crystal & symmetry & case & theory & remark & result \\
\hline
Tl3BiS4 & I4/mmm & - & HSE06 & - & calculated energy gap 0.00 eV \\
ditin trioxide (Sn$_{2}$O$_{3}$) & R$\bar{3}$ & - & DSH & - & calculated energy gap 3.86 eV \\
Pd2AgAl & P4/mmm & - & PBEsol & - & K$_{0}$ 159 GPa \\
MgB$_{2}$S$_{4}$ & I4/m & - & LDA & - & E$_{form}$ -0.75 eV/atom \\
AgCuIn$_{2}$Se$_{4}$ & I$\bar{4}$ & under +1.5% shear between [001] and [100] & r2SCAN & without LO-TO splitting & highest-frequency Γ mode without LO–TO splitting 211 cm^-1 \\
TaWMoRu & F-43m & - & PBEsol & - & E$_{form}$ -0.09 eV/atom \\
Na$_{2}$AcLuS$_{4}$ & P2/m & - & rMS-RPBEl & - & calculated energy gap 2.84 eV \\
Rb$_{2}$MgC$_{2}$O$_{6}$ & R$\bar{3}$m & - & TPSS & - & E$_{form}$ -1.87 eV/atom \\
NbWAlCu & Pmm2 & - & PET-OMat-S (machine-learned potential) & without LO-TO splitting & highest-frequency Γ mode without LO–TO splitting 346 cm^-1 \\
ordered ZnS$_{0.25}$Se$_{0.25}$Te$_{0.5}$ & Cm & - & SevenNet-0 (machine-learned potential) & - & E$_{form}$ -0.58 eV/atom \\
ordered Ba$_{1.5}$Sr$_{0.5}$HfSe$_{3}$S & C2 & - & r2SCAN & - & total (electronic + ionic) dielectric constant 10.6 \\
HfNbCSb & P63mc & - & r2SCAN & - & resistivity ρ at 300 K 23.7 μΩ-cm \\
Y$_{4}$ScAl$_{5}$ & P4/mmm & - & PBEsol+SOC & - & electronic DOS in a window of about ±0.2 eV centered on the Fermi energy 0.410 states/eV per atom \\
ordered PbSnS$_{1.5}$Te$_{0.5}$ & Cm & - & r2SCAN & - & mean atomic volume 28.1 Å^3/atom \\
V$_{4}$ReMo$_{3}$ & Fmmm & - & PBEsol & - & electronic DOS in a window of about ±0.2 eV centered on the Fermi energy 0.636 states/eV per atom; G$_{H}$ 105.0 GPa; isotropic Young's modulus in the Voigt–Reuss–Hill (VRH) scheme 277.4 GPa; polycrystalline Poisson's ratio ν (Hill average) 0.321; polycrystalline longitudinal sound velocity 6.295 km s⁻¹; isotropic aggregate V$_{S}$ 3.231 km s⁻¹ \\
BeCd4S5 & I-4 & at 2 GPa & B3LYP & - & calculated energy gap 2.99 eV \\